First-principles data

crystal  symmetry  system  method  remark  result
Mo$_3$Si$_5$C$_8$  R3m, #160  -  DFT (PBEsol)  -  E$_{form}$ 0.15 eV atom⁻¹
D022 Pd$_3$Ta  -  As at the Ta position, 1 in 9  MACE-MPA-0 (machine-learned potential)  -  substitutional energy 1.15 eV
PtIr$_9$W$_2$  P4/mmm, #123  neutral Ir on the Pt site, 48-atom cell, from the pure elements  DFT (r2SCAN)  -  energy of formation 0.28 eV
UBaSi$_2$O$_8$  Cmcm, #63  neutral interstitial O, 24-atom cell, from the pure elements  hybrid DFT (HSE06)  doubtful: it includes the strain energy of another functional's geometry  energy of formation 3.79 eV